crystal & case & functional & remark & result \\
\hline
α-cristobalite SiO₂(101) surface with 4.9 single silanol groups/nm² & reaction Al-O-H* + ZrCl4 → Al-O-ZrCl3* + HCl (next cycle's ligand exchange; following O-H* + AlMe3 → O-AlMe2* + CH4 and then O-AlMe2* + H2O → O-AlMe(OH)* + CH4 and then O-AlMe(OH)* + H2O → O-Al(OH)2* + CH4; the grafted Al is bonded to one O and one OH of the surface), slab area 1.63 nm² per cell & HSE06-D3(BJ)//r²SCAN+rVV10 & not checked against measurements; the starting surface has a lower form & initial-state adsorption energy ΔE_ads (negative if energetically favourable) -1.81 eV; overall reaction energy ΔE (isolated reactants → isolated products) -0.61 eV; reaction energy from separated reactants to separated products at the most favorable site found -0.78 eV; reaction energy from isolated reactants to adsorbed products (before desorption) -1.01 eV; desorption energy of the gas-phase product 0.39 eV \\
Br-terminated Si(100)-(2×1) (one Br per dimer atom) & etch step (*Si)2(*SiBr)SiBr + HF(g) → (*Si)2SiBrF + *SiHBr (HF breaking the Si-Si dimer bond), supercell cross-section 1.18 nm² & RPBE//r²SCAN+rVV10 & not checked against measurements & binding energy of the reactant to the surface (negative if bound) 0.33 eV; reaction energy from separated reactants to product 0.57 eV \\